DD-RSH-CAM gives a vacancy on the O sublattice in α-vanadia (at (0.25, 0.1, 0.49) on a 4e lattice site) (remark: further charges may be stable) a full width at half maximum of the emission band at room temperature for hole capture at charge +1 of 0.74 eV.